C$_4$H$_9$Cl$_2$F$_3$O$_3$PSeSb in P2$_1$/c, monoclinic by vdW-DF-cx (remark: doubtful: it includes the strain energy of another functional's geometry) → formation energy -0.59 eV/atom